According to r²SCAN+rVV10, hydroxylated bixbyite Y₂O₃(111) (3.1 bridging OH per nm²) with adsorbed HCOOH (non-dissociative adsorption, θ = 0.52 nm⁻²) (remark: at best metastable, as a reacted form is lower in r2SCAN+rVV10) has a length of the shortest adsorbate-to-surface O-Y bond of 2.31 Å, a length of the shortest adsorbate-to-surface C-O bond of 1.40 Å, a shortest hydrogen bond donated by surface O-H groups, H···O distance of 2.21 Å, a largest change in C-O bond length on adsorption of 0.249 Å, a largest change in O-H bond length on adsorption of -0.008 Å and a largest change in C-H bond length on adsorption of 0.006 Å.